transition-state theory on rev-vdW-DF2//r2SCAN+rVV10 (no better than guessing on published processes) predicts that the initial uptake of MoCl5 after the inhibitor (dimethylamino)trimethylsilane (100 Pa; a layer with a one-molecule gap in each cell wherever it stays) on pristine Pt(111) compared to a-SiO₂ with a surface OH density of 4.1 per nm² (precursor partial pressure 10 Pa) (remark: this method missed its lab check on sticking probabilities; first steps on ideal surfaces, not a film's selectivity; one patch of a glass that a learned potential made; the slab has a lower form; this approach missed its lab check on selectivity; uptake on Pt(111) may be too high) has a log10 of the uptake rate ratio of Pt(111) to SiO₂ at 250 °C of 8.4. PBEsol (partly with r2SCAN force constants) + T-matrix and Boltzmann transport gives the point defect Liᵢ in alpha-gallium oxide (defects of charge +1 at 1×10²⁰ cm⁻³, 300 K, single-mode relaxation time approximation, no scattering by free electrons or holes) (remark: the same calculation in r2SCAN missed its lab check on dopants that give free carriers; the defect's scattering is probably a little low) a frequency below which phonons carry 50% of the heat of 2.4 THz and a cutoff phonon mean free path for 50% accumulation of κ_lat of 65 nm.